conversion of *cyclo[C(CH2CH3)CHCH(O)CHCH] to *EtCp and *O on the (10-11) facet of Ru by RPBE//rev-vdW-DF2 -> activation barrier relative to the adsorbed reactant 0.25 eV
*MoO2Br2 → *MoOBr2 + *O on Mo(110) predosed with hydrogen to 5.3 atoms nm⁻², cell cross-section 1.12 nm^2 by RPBE//rev-vdW-DF2 (remark: it may split as it lands; the barrier may be too high, as the path starts above the reactants' lowest state) -> activation barrier relative to the adsorbed reactant 0.56 eV